DFT results

Calculations on Rb2MgTe2 (Ibam) with perturbation theory (r2SCAN) yield an electronic permittivity, as AMSET was given it of 3.9.

With perturbation theory (r2SCAN), we obtain for ZnInPS (R3m) an electronic permittivity, as AMSET was given it of 7.3.

Calculations on AcN (P63mc) with perturbation theory (r2SCAN) yield an electronic permittivity, as AMSET was given it of 6.3.

Calculations on K2AgSb (Cmcm) with perturbation theory (r2SCAN) yield an electronic permittivity, as AMSET was given it of 6.5.

With perturbation theory (r2SCAN), we obtain for zinc-blende CdTe (F-43m) an electronic permittivity, as AMSET was given it of 7.5.

With perturbation theory (r2SCAN), we obtain for AgInSnS4 (Imma) an electronic permittivity, as AMSET was given it of 7.5.

With perturbation theory (r2SCAN+U), we obtain for PbCuAsO4 (P-1) an electronic permittivity, as AMSET was given it of 4.3.

With perturbation theory (r2SCAN), we obtain for ordered CuIn0.5Al0.5Se0.5S1.5 (P1) an electronic permittivity, as AMSET was given it of 7.3.

With perturbation theory (r2SCAN), we obtain for ternary skutterudite Ge3Ir2S3 an electronic permittivity, as AMSET was given it of 12.0.

Calculations on ordered RuSe0.5S1.5 (P2_1) with perturbation theory (r2SCAN) yield an electronic permittivity, as AMSET was given it of 14.9.

With perturbation theory (r2SCAN), we obtain for ZnIn2GeN4 (I-42m) an electronic permittivity, as AMSET was given it of 6.9.

Calculations on K2CuTaSe4 (Fddd) with perturbation theory (r2SCAN) yield an electronic permittivity, as AMSET was given it of 4.5.

With perturbation theory (r2SCAN), we obtain for Cd2Zn2Te3Se (C2) an electronic permittivity, as AMSET was given it of 7.5.

Calculations on silver orthosilicate (P4_2/n) with perturbation theory (r2SCAN) yield an electronic permittivity, as AMSET was given it of 5.3.

Calculations on stannite-type CuZn2InSe4 with perturbation theory (r2SCAN) yield an electronic permittivity, as AMSET was given it of 8.1.

Calculations on MgHgCd2S4 (I-42m) with perturbation theory (r2SCAN) yield an electronic permittivity, as AMSET was given it of 5.5.

Calculations on Ag2CdSiTe4 (I-4) (temperature: 600, bands: hse06, carriers: holes, doping: 19) with perturbation theory (r2SCAN) yield an electronic permittivity, as AMSET was given it of 9.1.

With perturbation theory (r2SCAN), we obtain for GaAlAsP (R3m) an electronic permittivity, as AMSET was given it of 8.9.

With perturbation theory (r2SCAN), we obtain for AgBe2GaTe4 (I-42m) an electronic permittivity, as AMSET was given it of 8.3.

Calculations on chalcopyrite lithium indium selenide with perturbation theory (r2SCAN) yield an electronic permittivity, as AMSET was given it of 5.3.

Calculations on Cu2CdGeSeS3 (Cm) with perturbation theory (r2SCAN) yield an electronic permittivity, as AMSET was given it of 8.8.

With perturbation theory (r2SCAN), we obtain for PdSeS (P2_12_12_1) an electronic permittivity, as AMSET was given it of 13.2.

Calculations on LiMg2InTe4 (I-42m) with perturbation theory (r2SCAN) yield an electronic permittivity, as AMSET was given it of 5.7.

With perturbation theory (r2SCAN), we obtain for Ca4PBr5 (C2/m) an electronic permittivity, as AMSET was given it of 3.6.

Calculations on BiAsTe3 (P2_1/m) with perturbation theory (r2SCAN) yield an electronic permittivity, as AMSET was given it of 25.1.

With perturbation theory (r2SCAN), we obtain for Ba3W2O9 (R-3c) (temperature: 900, bands: hse06, carriers: electrons, doping: 19) an electronic permittivity, as AMSET was given it of 3.9.

Calculations on CaSc2O4 (Pnma) with perturbation theory (r2SCAN) yield an electronic permittivity, as AMSET was given it of 4.2.

With perturbation theory (r2SCAN), we obtain for BaLaCuTe3 (Pnma) an electronic permittivity, as AMSET was given it of 7.8.

With perturbation theory (r2SCAN), we obtain for YSc3S6 (P21/m) an electronic permittivity, as AMSET was given it of 7.7.

With perturbation theory (r2SCAN), we obtain for α-bismuth triborate (C2) an electronic permittivity, as AMSET was given it of 3.3.

With perturbation theory (r2SCAN), we obtain for ordered Mg0.2Zn0.8Se (P3m1) an electronic permittivity, as AMSET was given it of 5.9.

Calculations on ScSbS3 (P2_1/m) with perturbation theory (r2SCAN) yield an electronic permittivity, as AMSET was given it of 8.1.